Si_2O≡Si dangling bond near the Si(001)/HfO₂ interface (0.6 Å into the Si from interface 2, the lower (001) face of Si against HfO2, total charge 0, reaction: Si• + H2O → Si-OH + H) was studied in RPBE (remark: one path at one site in one model; the released atom ends up bonded, not free; the start was held apart, and is no minimum; the path dips below its start; not checked against measurements), where its total-energy change from initial to final state equals -0.57 eV.
An O atom (bonded to 3 Ga; 3.85 Å from the defect) at interstitial H (charge -1; as a hydroxyl; nearest metals Ga at 2.4 Å, Ga at 2.5 Å, Ga at 2.5 Å, Ga at 2.6 Å and Zn at 2.6 Å) in amorphous oxide of Ga and Zn in the atomic ratio 5:1 was studied in r2SCAN (remark: not checked against measurements; a learned potential made the glass; metals trap two of the electrons; includes a lasting rearrangement of the glass; without the cell's charged background, about 0.2 eV higher per unit of positive charge; with the core hole its sign may differ), where its initial-state ΔBE(O 1s) vs. the O mean in the defect-free film equals -0.04 eV and its initial-state O 1s core-level binding energy shift relative to the same atom in the defect-free structure equals -0.29 eV.
Within r2SCAN+rVV10, Zn₀.₆₇Mg₀.₃₃O in the layered hexagonal phase constrained to stay flat, with S replacing 4.17% of the anions (stress-free, one quasi-random Zn32Mg16O46S2 cell) is found to have an effective coordination number around S of 4.9 and a mean bond distance of S to its bonded neighbours of 2.278 Å.
Within harmonic transition-state theory on rev-vdW-DF2, the reaction Ir(EtCp)(chd)* → Ir(cyclo[C(CHCH3)CHCHCHCH])(chd)* + H* on Ir(211) precovered with 7.7 NH per nm² (1.82 nm² cell, chd: 1,3-cyclohexadiene) (remark: this method missed its lab check on clean surfaces' barriers; may be too fast, as any rise to the separated fragments isn't counted) is found to have a log10(reaction probability per collision from the gas) at 300 °C, site blocking by the layer ignored of 0.0.
Within HSE06, the (Crᵢ–Ga(Si)) defect complex in diamond cubic silicon (charge +1, spin 2, about Cs symmetry, nucleus: Si with 4 Si at 2.33 to 2.36 Å, 4.85 Å from the atom with the most spin, mean of 2 alike) (remark: the isotropic part lacks core polarization) is found to have a ²⁹Si principal hyperfine coupling constant (smallest in magnitude) of -4.83 MHz, a middle principal silicon-29 HFC value by magnitude of -4.96 MHz and a ²⁹Si A-tensor eigenvalue of greatest magnitude of -5.91 MHz.
A freestanding [21̄1̄0]-oriented nanowire, 0.47 nm in diameter, of trigonal Cu₂Al₃ [P3̄m1] (5 atoms per repeat, as Al3Cu2, 300 K, current along the wire) was studied in RPBE on rescaled r2SCAN geometries (remark: not checked against measurements; run without spin, though it may be magnetic), where its ballistic Landauer conductance at μ − E_F = -0.2 eV equals 3.75 G₀, its ballistic Landauer conductance at μ − E_F = -0.1 eV equals 2.60 G₀, its ballistic Landauer conductance at μ − E_F = +0.1 eV equals 3.93 G₀ and its ballistic Landauer conductance at μ − E_F = +0.2 eV equals 3.54 G₀.
An In atom (bonded to 5 O; 3.91 Å from the defect) at an O vacancy (charge 0; the missing O was bonded to 3 In and 1 Zn; nearest metals In at 1.9 Å, In at 2.2 Å, Zn at 2.5 Å, In at 2.6 Å and Ga at 3.2 Å) in non-crystalline In–Ga–Zn oxide with [In]:[Ga]:[Zn] = 4:1:1 was studied in r2SCAN (remark: such values missed their lab check, which had only other elements; a learned potential made the glass), where its QCC C_Q for In-115 equals 170 MHz and its electric field gradient asymmetry parameter equals 0.16.
Within RPBE on r2SCAN+rVV10 geometries, a capacitor at V = 0 (film: wurtzite Al₀.₆₇Sc₀.₃₃N (0001), both electrodes: TiN (111) with Ti termination) (8 cation planes thick, ordered alloy with zigzag chains of the rarer cation, rock-salt TiN strained to fit the film, abrupt single-domain model, with Al in place of all the outermost cations at its top interface, polarized toward the top interface) (remark: not checked against measurements; the electrode is strained by up to 5.6%) is found to have a change in conduction band offset at the top electrode relative to the stoichiometric interface of -0.10 eV.
thulium-doped Hf₀.₅Zr₀.₅O₂, antipolar orthorhombic phase (Pbca), 18.8% of cation sites doped, 4.69% of oxygen sites vacant as compensation (stress-free, one quasi-random Hf13Zr13Tm6O61 cell) was studied in r2SCAN+rVV10 (remark: a more distorted form of the stress-free antipolar phase is lower), where its effective coordination number around Tm equals 6.6, its mean bond distance of Tm to its bonded neighbours equals 2.256 Å, its effective coordination number around Hf equals 6.6, its mean bond distance of Hf to its bonded neighbours equals 2.125 Å, its effective coordination number around Zr equals 6.5 and its mean bond distance of Zr to its bonded neighbours equals 2.143 Å.
Within r2SCAN, substitutional As on the Ga site near the interface of Al₂O₃ on cation-terminated In₀.₅Ga₀.₅As(001) (3.1 Å into the In0.5Ga0.5As from interface 1, the upper cation-terminated (001) face of In0.5Ga0.5As against Al2O3, at a site bonded to 4 As) (remark: one site in one model; the defect moves or rebonds away from this site; the same calculation in HSE06 missed its lab check) is found to have a defect effective U parameter centered on charge state +1 of 0.28 eV and a defect effective U parameter centered on charge state 0 of 0.91 eV.
CH₂NH₂* dissociating to CH₂NH* + H* on Al/Cu-terminated η2-CuAl(001) (b < c < a) was studied in rev-vdW-DF2 (remark: not checked against measurements), where its ΔE_r (each adsorbed species calculated separately) equals 0.21 eV.
AlCl₃ adsorbed on the CO-precovered (8.5 nm⁻²), Al/Ni-terminated NiAl(110) surface (0.94 nm² cell) was studied in r2SCAN+rVV10//rev-vdW-DF2 (remark: the same calculation in rev-vdW-DF2 missed its lab check on clean surfaces), where its adsorption energy ΔE_ads (exothermic negative) equals -0.79 eV.